Simulation summary

PBEsol predicts that CuGaS$_{2}$ [No. 123] has a bulk modulus K of 108 GPa. Experiment gives CuGaS2 (chalcopyrite, I-42d) a bulk modulus of 97 GPa.
PET-OMat-S (machine-learned potential) predicts that Cu$_{2}$PtNi [No. 65] has a bulk modulus K of 180 GPa.
PET-OMAD-S (machine-learned potential) gives AlInN$_{2}$ [No. 129] a bulk modulus K of 193 GPa.
PBE gives SrSn3 [Pm-3m] (on the lattice of SrPb3) a bulk modulus K of 25 GPa.
PET-OMAD-S (machine-learned potential) predicts that NbC [No. 225] (in the VC lattice) has a bulk modulus K of 763 GPa. In the lab, unstrained NbC (NaCl type, Fm-3m) shows a bulk modulus of 311 GPa.
MACE-MPA-0 (machine-learned potential) gives RuNiCu [No. 107] a bulk modulus K of 193 GPa.
PET-OMAD-S (machine-learned potential) predicts that Ge3C [P3m1] has a bulk modulus K of 96 GPa.
PBE predicts that fluorite-type AuAl$_{2}$ has a bulk modulus K of 102 GPa.